At the harmonic transition-state theory on rev-vdW-DF2 level, the reaction Ru(cymene)(chd)* → Ru(cyclo[CH2CHCHCHCHCH])(cymene)* + H* on Ru(10-15) precovered with 5.9 O per nm² (1.69 nm² cell, chd: 1,3-cyclohexadiene, cymene: p-cymene) (remark: this method missed its lab check on clean surfaces' barriers; the barrier may be far too high, as the path may not begin at the reactant's lowest pose; the layer rearranges into a higher form than its reference, and a lower one may exist; the search may have missed a lower arrangement of the layer; may be too fast, as any rise to the separated fragments isn't counted) shows a log10 of the unblocked reaction probability per gas-surface encounter at 300 °C (no blocking by the layer) of 0.0.
According to rev-vdW-DF2, an ordered monolayer of the alcohol C10H5F17O (R-OH → RO* + ½ H2, R = 1H,1H,2H,2H-perfluorodecyl) on bare Rh(111) (2.3 molecules per nm², 1 per cell) (remark: this kind of calculation missed its lab check) has a d_SAM (top uncoated-surface atom to top adsorbate atom, excl. H) of 10.5 angstrom.
At the r2SCAN+rVV10 level, one Xe atom in amorphous SiO2 of ordinary density, built by bond switching (at one cell's bottleneck, in a ring of 7 Si and 7 O atoms, centred 2.19 Å from the nearest atom of the undisturbed glass, closest contact Xe to O 2.77 Å, at the transition state) (remark: the glass is a bond-switching model) shows a xenon partial charge from Bader analysis of 0.08 e, a displacement of the most displaced atom of the amorphous host of 0.60 angstrom and a glass strain energy of 1.20 eV.
According to PBEsol on r2SCAN+rVV10 geometries, a shorted capacitor of polar (Pca21) Hf0.5Zr0.5O2 (111) between Ru(0001) electrodes (6 cation planes thick, ordered alloy, hcp Ru strained to fit the film, abrupt single-domain model, polarization counted from cubic fluorite, with V in place of all the outermost cations and 1/2 O added for each outermost cation at its top interface, polarized away from the top interface) (remark: not checked against measurements; sensitive to spin) has an out-of-plane E-field in the film (negative if depolarizing) of 0.0 MV/cm.
At the RPBE//rev-vdW-DF2 level, the reaction Cu(hfac)(cod)(g) + 2 AlH3(N(CH3)3)(g) → CuAl(s) + AlH2(hfac)(g) + cod(g) + 2 N(CH3)3(g) + 2 H2(g) (cod: 1,5-cyclooctadiene, hfac: hexafluoroacetylacetonate) (remark: this method missed its lab check, putting depositions too far uphill) shows an electronic reaction energy ΔEr of -1.93 eV, a Gibbs reaction energy at 200 °C, all gases at 1 bar each of -3.99 eV, a Gibbs reaction energy at 300 °C, all gases at 1 bar each of -4.39 eV and a Gibbs reaction energy at 400 °C, all gases at 1 bar each of -4.78 eV.
At the r2SCAN level, Br trapped at a vacancy of Ta in TaN [P-6m2] (Br next to 6 N and 7 Ta) shows a d_min(Br-N) of 2.37 angstrom, a d_min(Br-Ta) of 2.59 angstrom and an off-center displacement of Br from the vacancy at the nearest ideal Ta site of 0.23 angstrom.
According to RPBE//rev-vdW-DF2, CH3CH2CH2CH2* → CH3CH2CH2CH* + H* on the Al-terminated Ni2Al3(10-11) surface has an activation energy from the adsorbed reactant of 1.35 eV.
According to PBE0-D3(BJ)//ωB97X-D3(BJ), the gas-phase dissociative ionization e⁻ + Ru(vtms)(CO)3 → Ru(vtms)(CO)2 + CO⁺ + 2 e⁻ (vtms: vinyltrimethylsilane) (remark: not checked against measurements) has a thermochemical threshold Eth(0 K) of 15.48 eV.
According to PBE0-D4//rev-vdW-DF2, solid La(bipy)(hfac)3 (molecular lattice, sp. gr. P-1, primitive-cell Z = 4, hypothetical packing borrowed from the Tb congener, ordered version of a disordered structure) (remark: the same calculation in rev-vdW-DF2 missed its lab check on differences between like compounds) has a static energy of sublimation ΔE_sub, phonons and molecular vibrations excluded of 152.8 kJ/mol, a Δ_subH at 298 K (approximated by static Δ_subE − 2RT) of 147.8 kJ/mol and a D4 dispersion correction to the static sublimation energy of 178.1 kJ/mol.
According to r2SCAN, an In atom (bonded to 5 O; 2.84 Å from the defect) at an O vacancy (charge 0; the missing O was bonded to 4 In; nearest metals In at 1.8 Å, In at 2.1 Å, In at 2.2 Å, In at 2.8 Å and In at 3.5 Å) in amorphous In-Ga-Zn oxide (In:Ga:Zn = 4:1:1) (remark: such values missed their lab check, which had only other elements; a learned potential made the glass; includes a lasting rearrangement of the glass) has a ¹¹⁵In C_Q of -204 MHz and a ηQ of 0.89.
According to RPBE//r2SCAN+rVV10, the reaction SnH2* → Sn* + H2(g) (elimination from an adsorbed fragment; the group's H leaves with one of its own H atoms) bridging neighbouring atoms of two dimers in one row (Ge and Ge) on Ge(001)-(2×1), bare except at the reaction site (2.56 nm² supercell) (remark: not checked against measurements; a state with two lone dangling bonds may have a lower, spin-polarized form; the surface rearranged as it relaxed) has an activation energy of 0.80 eV and a reverse activation energy from the adsorbed products of 0.90 eV.
At the HSE06 ΔSCF level, an O atom (bonded to 2 Si at 1.63 to 1.64 Å with an angle of 150°; 0.0 Å from the defect's centre; 4.2 Å into the amorphous SiO2 from the interface) at an O dangling bond (backed by one Si) (charge 0; spin moment 1 μB; 4.2 Å into the amorphous SiO2 from the interface) in a stack of SiO2-on-silicon system with (111) substrate orientation (remark: atoms' shifts narrowly missed their lab check; one small model of the interface; the mean of any spin-split line; atoms move off their sites; the defect has rebonded away from its first site) shows a defect-induced shift in the O 1s binding energy of the same atom of -0.53 eV.
At the HISS + one-dimensional multiphonon theory with HSE06 coupling level, Ni_{Zn} in B4 zinc monoxide (μ_tot(q = +1) = 3 μB, μ_tot(q = 0) = 2 μB) (remark: from an extrapolated curve; other routes probably dominate; such values missed their lab check badly, and real capture can be far faster) shows a direct nonradiative multiphonon electron capture cross section at T = 300 K, initial charge state +1 of 1.1e-20 cm².
At the PBEsol level, the polar Pca2₁ phase of Hf0.75Zr0.25O2 with 6.25 cat.% Si (zero stress, single Hf23Zr7Si2O64 SQS, single domain, axis 1 ∥ long axis, axis 3 ∥ P (fluorite reference)) (remark: not checked against measurements) shows a stiffness matrix element C44 of 79 GPa, a stiffness matrix element C55 of 45 GPa and a stiffness matrix element C66 of 96 GPa.
At the r2SCAN level, an O atom (bonded to 3 In and 1 Ga; 2.79 Å from the defect) at an O vacancy holding one H (charge +1; as H on metal; the missing O was bonded to 2 In and 1 Ga; nearest metals Ga at 1.9 Å, In at 2.1 Å, In at 2.2 Å, In at 3.4 Å and In at 3.6 Å) in indium gallium oxide (amorphous, 2 In per 1 Ga) (remark: such values missed their lab check; a learned potential made the glass) shows a ¹⁷O QCC (C_Q) of -2.82 MHz and a ηQ of 0.77.
At the HSE06 on r2SCAN geometries level, an O atom (bonded to 2 Ga and 1 Zn; 2.99 Å from the defect) at interstitial H (charge -1; as H on metal; nearest metals Ga at 1.6 Å, Ga at 2.7 Å, Ga at 2.9 Å, Zn at 3.2 Å and Zn at 3.4 Å) in amorphous In-Ga-Zn oxide (In:Ga:Zn = 1:2:1) (remark: such values missed their lab check; a learned potential made the glass; usually not the lowest form at this charge) shows a ¹⁷O QCC (C_Q) of 4.37 MHz.